First-principles data

Q: What does DFT-HSE06 give for Be₁₅Al₄O₂₁ in Cm?
A: The calculated bandgap is 8.9 eV.

Task: estimate the DFT-r2SCAN result for Ti₄Mn₆AlGe in I4mm.
Answer: calculated bandgap 0.0 eV

Task: estimate the r2SCAN+rVV10 result for AlSbO₃S in Cmcm.
Answer: calculated bandgap 0.0 eV

Task: estimate the r2SCANh result for Mg₃Be₇H₂₀ in Pc.
Answer: calculated bandgap 5.7 eV